formula  symmetry  theory  formation enthalpy [eV per atom]
KHgBrF₂  P2₁/m  r2SCAN+rVV10  -1.84
TmRh4Ge2  Pnma  r²SCAN  -0.83
YCrSnO₆  Cc  r2SCAN+U  -2.35
CaNi₂In₉  P6/mmm  r²SCAN  -0.18
Ca₂Sn₃O₈  C2/m  r²SCAN  -2.34
Tl₄U₃PuSe₈  R3̄m  r2SCAN+rVV10  -1.25
D019 CrCo₃  P6₃/mmc  r²SCAN  0.14
Mg2Pd6BP  P-1  r²SCAN  -0.53
SrAgGaAl2  Imm2  r²SCAN  -0.34
Cs₄Na₂BiSb  P6̄m2  r2SCAN+rVV10  -0.55
Pa3PuO8  Pm-3m  r2SCAN+U  -3.96
BaLaAl2Ge2  P-3m1  r²SCAN  -0.66